Calculated properties

Calculations on Mg diffusion in bulk hcp Ru with RPBE (remark: the same calculation in r2SCAN missed its lab check) yield an energy barrier for migration of the pair formed by Mg on a Ru site and a Ru vacancy of 2.16 eV.